Compound  Space group  Method  Result
Ba2Pd4Bi3As  P-4m2  r2SCAN+rVV10  wavelength (dip in reflectance) 480 nm; reflectance (dip in reflectance) 26 %
CmO(OH)  P2_1/m  r2SCAN  computed least direct gap 3.13 eV